Computed values

Task: estimate the TPSS result for ordered PbS0.4Te0.6 in C2/m, No. 12.
Answer: harmonic average of the effective mass of holes over crystal directions 0.141 mₑ

Task: estimate the HISS result for AgIn2Ga in Cm.
Answer: theoretical energy band gap 0.00 eV

Q: What does DFT (r2SCAN) give for Pt2MgGa in P4/mmm, No. 123?
A: The electronic density of states near the Fermi level (within about 0.2 eV) is 0.266 states/eV per atom, the Hill shear modulus is 58.45 GPa, the Young's modulus (Voigt–Reuss–Hill average) is 156.3 GPa, the c11 is 236.8 GPa, the c12 is 95.41 GPa and the c13 is 141.6 GPa.

Task: estimate the DFT (r2SCAN) result for CaPbF6 in R-3 (remark: doubtful: two programs disagree under PBEsol).
Answer: lowest optical phonon frequency at Γ (imaginary shown as negative) 91.01 cm-1

Task: estimate the PET-OMAD-S (machine-learned potential) result for In3Al4P7 in R3m.
Answer: V/N 22.5 Å³ per atom

Q: What does SCAN+rVV10 give for ordered Mg0.75Zn0.25O in Pmmm, No. 47?
A: The V/N is 9.3 Å³ per atom.

Task: estimate the WC result for Na3F2Cl in P-3m1, No. 164.
Answer: formation energy -2.48 eV/atom

Task: estimate the PBEsol+D3 result for CN in Pnnm (+2.4% biaxial strain in the (010) plane) (remark: doubtful: the cell may not be fully relaxed).
Answer: theoretical minimum direct energy gap 3.838 eV

Q: What does MS2 give for AlPS2Te2 in P1, No. 1 (remark: doubtful: it includes the strain energy of another functional's geometry)?
A: The formation energy is -0.34 eV/atom.

Task: estimate the vdW-DF-cx result for ScSb3Se2Te4 in R3m, No. 160.
Answer: conduction-band effective mass 0.14 mₑ

Q: What does r2SCAN+SOC give for Sc2WN4 in Fddd, No. 70?
A: The formation energy is -1.34 eV/atom.

Task: estimate the DFT (LDA) result for IrPtNi2Ge2 in P4mm, No. 99.
Answer: theoretical energy band gap 0.00 eV